Crystal  Space group  Case  Functional  Remark  Result
ordered Ge₀.₂₅Si₀.₇₅  Pmma  -1% uniaxial strain along [100]  GGA-PBEsol  -  calculated band gap 0.30 eV
Ge₂MoSiO₆  R3  -  rVV10  -  net magnetic moment 0.20 μB per atom
BaAgZn₂Ga  Imm2  at 2 GPa  r2SCAN meta-GGA  without LO-TO splitting  highest zone-center phonon frequency 182 cm⁻¹
CsRb2P  Fm-3m  -  HSE06 hybrid DFT  -  calculated smallest direct gap 1.675 eV
HfSi₆C₂Ge₅  R3m  -  MACE-MPA-0 (machine-learned potential)  without LO-TO splitting  highest zone-center phonon frequency 648 cm⁻¹
CoNi₅  Cmmm  on the lattice of CoCu5  vdW-DF2  -  calculated band gap 0.00 eV
ordered Sc₀.₅In₀.₅N  P3m1  at 4 GPa  GGA-PBEsol  -  volume 14.4 Å³ per atom
Li₂AlGaSe₄  I-4  -  HSE06 hybrid DFT  without LO-TO splitting  highest zone-center phonon frequency 362 cm⁻¹
Li2HfP2  P-3m1  -  HSE03  -  volume 16.7 Å³ per atom
CaAg₄P₂  R-3m  -  DFT-LDA  -  density of states within about 0.2 eV of the Fermi level 0.116 states/eV per atom
Ir₂PtNi  I-4m2  +1.5% biaxial strain in the (001) plane  GGA-PBEsol  -  lowest optical phonon at the zone centre (negative if imaginary) 140.4 cm⁻¹
ZnPbO3  R-3  -  r2SCAN-L  doubtful: the gap is so narrow that the bands may be crossed or inverted  calculated band gap 0.08 eV